TiRh2Au (P4/mmm) / r²SCAN / average Bader charge of Ti 1.59 e / average Bader charge of Rh -0.44 e / average Bader charge of Au -0.71 e
NdRuAsO (P4/nmm) / r²SCAN / average Bader charge of Nd 2.07 e / average Bader charge of Ru -0.22 e / average Bader charge of As -0.46 e / average Bader charge of O -1.39 e
Sc₅CoNi₄ (P4/mmm) / r²SCAN / average Bader charge of Sc 1.47 e / average Bader charge of Co -1.46 e / average Bader charge of Ni -1.47 e
CaIn₄Ga₂ (Cmmm) / r²SCAN / average Bader charge of Ca 1.42 e / average Bader charge of In -0.05 e / average Bader charge of Ga -0.60 e
Ni3Pt (Pmm2) / r²SCAN / average Bader charge of Ni 0.19 e / average Bader charge of Pt -0.57 e
LaPd₄In₃ (R3̄m) / r²SCAN / average Bader charge of La 1.60 e / average Bader charge of Pd -0.77 e / average Bader charge of In 0.50 e
GdPdSb (P6₃mc) / r²SCAN / average Bader charge of Gd 1.59 e / average Bader charge of Pd -0.86 e / average Bader charge of Sb -0.73 e
Ba₂PdZn₂ (C2/m) / r²SCAN / average Bader charge of Ba 1.13 e / average Bader charge of Pd -1.13 e / average Bader charge of Zn -0.56 e
Mn2Se3S (P-3m1) / r2SCAN+rVV10 / average Bader charge of Mn 1.20 e / average Bader charge of Se -0.55 e / average Bader charge of S -0.75 e
K₂InSi₄O₁₀(OH) (P2₁/m) / r²SCAN / average Bader charge of K 0.89 e / average Bader charge of In 2.08 e / average Bader charge of H 0.58 e / average Bader charge of Si 3.33 e / average Bader charge of O -1.62 e
Y2Pt6B (R-3m) / r²SCAN / average Bader charge of Y 1.86 e / average Bader charge of Pt -0.68 e / average Bader charge of B 0.38 e
Fr₂LuAgF₆ (Fm3̄m) / r²SCAN / average Bader charge of Fr 0.93 e / average Bader charge of Ag 0.79 e / average Bader charge of Lu 2.32 e / average Bader charge of F -0.83 e
LaMg₄Rh (Pmma) / r²SCAN / average Bader charge of La 1.06 e / average Bader charge of Mg 0.80 e / average Bader charge of Rh -4.26 e
Sr2BiInTe5 (Cmc21) / r2SCAN+rVV10 / average Bader charge of Sr 1.51 e / average Bader charge of Bi 0.83 e / average Bader charge of In 0.77 e / average Bader charge of Te -0.92 e
FeCo₆ (C2/m) / r²SCAN / average Bader charge of Fe 0.26 e / average Bader charge of Co -0.04 e
Ag₄Al₃ (C2/m) / r²SCAN / average Bader charge of Ag -0.62 e / average Bader charge of Al 0.82 e
Y₇RuS₅ (Cmc2₁) / r²SCAN / average Bader charge of Y 1.61 e / average Bader charge of Ru -2.97 e / average Bader charge of S -1.66 e
Sc4CoGa3 (P4/mmm) / r²SCAN / average Bader charge of Sc 1.41 e / average Bader charge of Co -1.53 e / average Bader charge of Ga -1.37 e
Y₂Pd₃P (Fmmm) / r²SCAN / average Bader charge of Y 1.82 e / average Bader charge of Pd -0.92 e / average Bader charge of P -0.88 e
Ba₂MgAu₄Ge₃ (P4̄m2) / r²SCAN / average Bader charge of Ba 1.30 e / average Bader charge of Mg 1.51 e / average Bader charge of Au -1.02 e / average Bader charge of Ge -0.01 e
ZrTi₂AgN (P4/mmm) / r²SCAN / average Bader charge of Zr 1.53 e / average Bader charge of Ti 1.23 e / average Bader charge of Ag -1.90 e / average Bader charge of N -2.08 e
Al₃Sn(BO₃)₄ (R32) / r²SCAN / average Bader charge of Al 2.61 e / average Bader charge of Sn 2.00 e / average Bader charge of B 2.43 e / average Bader charge of O -1.63 e
ScZr6Rh2 (C2/m) / r²SCAN / average Bader charge of Sc 1.40 e / average Bader charge of Zr 0.48 e / average Bader charge of Rh -2.15 e
Ca₂PtCu₄Ge₃ (P4̄m2) / r²SCAN / average Bader charge of Ca 1.42 e / average Bader charge of Pt -0.92 e / average Bader charge of Cu -0.18 e / average Bader charge of Ge -0.40 e
NaBiGeCl₆ (P4₂nm) / r2SCAN+rVV10 / average Bader charge of Na 0.88 e / average Bader charge of Bi 1.78 e / average Bader charge of Ge 1.22 e / average Bader charge of Cl -0.65 e
La₁₂Fe₅C₁₅ (P6̄2m) / r²SCAN / average Bader charge of La 1.55 e / average Bader charge of Fe 0.39 e / average Bader charge of C -1.37 e
CePaN₂Te (I4mm) / r²SCAN / average Bader charge of Ce 1.84 e / average Bader charge of Pa 2.43 e / average Bader charge of N -1.55 e / average Bader charge of Te -1.16 e
NaMgInCl₆ (P3̄1c) / r2SCAN+rVV10 / average Bader charge of Na 0.89 e / average Bader charge of Mg 1.74 e / average Bader charge of In 1.76 e / average Bader charge of Cl -0.73 e
MnPd14Te (Amm2) / r²SCAN / average Bader charge of Mn 0.97 e / average Bader charge of Pd -0.09 e / average Bader charge of Te 0.32 e
Li₂Rh₂P (P4/mbm) / r²SCAN / average Bader charge of Li 0.87 e / average Bader charge of Rh -0.76 e / average Bader charge of P -0.22 e
CoMnO₄ (P1̄) / r2SCAN+U / average Bader charge of Co 1.73 e / average Bader charge of Mn 2.06 e / average Bader charge of O -0.95 e
Rb₃H₃As₂O₈ (P1) / r²SCAN / average Bader charge of Rb 0.89 e / average Bader charge of H 0.63 e / average Bader charge of As 2.77 e / average Bader charge of O -1.26 e